compound & symmetry & theory & remark & energy of mixing from Hf3Zr3GeSi2 and Nb3Zr3GeSi2 in the P-62m structure [meV/atom] \\
\hline
orthorhombic HfNb2Zr3GeSi2 & Amm2 & PET-MAD-S 1.6 (machine-learned potential) & doubtful: the cell and its end members may not have kept one structure & 0.534 \\